According to r²SCAN, the (010) surface of Ba3Pd2Cu2 (C2/m) (4.4 Å film) has a mean distance to the nearest neighbour of 2.736 Å, a distance between the film's outermost nuclei of 3.294 Å and a shortest distance between two atoms of 2.362 Å. At the r²SCAN level, the (11$\bar{2}$0) surface plane of ScTaN$_2$ (P6$_3$/mmc, hexagonal) (6.1 Å film) shows a mean distance to the nearest neighbour of 2.071 Å, a distance between the film's outermost nuclei of 4.639 Å and a shortest distance between two atoms of 1.952 Å.